First-principles data

DD-RSH-CAM run on ZrO2 (space group No. 137), point defect Al_{Zr} (remark: this charge state isn't settled) finished: distance from the Al atom to its nearest neighbour, O (charge +3) = 1.80 Å, displacement of the Al atom from the lattice site (charge +3) = 0.78 Å, distance from the Al atom to its nearest neighbour, O (charge +2) = 1.79 Å, displacement of the Al atom from the lattice site (charge +2) = 0.72 Å, distance from the Al atom to its nearest neighbour, O (charge +1) = 1.81 Å, displacement of the Al atom from the lattice site (charge +1) = 0.59 Å